First-principles data

Within r2SCAN, Zn4P6N12Se in I-43m is found to have a me* of 0.82 m_0.

Within r2SCAN+rVV10, Rb2CeAcSe4 in No. 10 is found to have a me* of 24.00 m_0.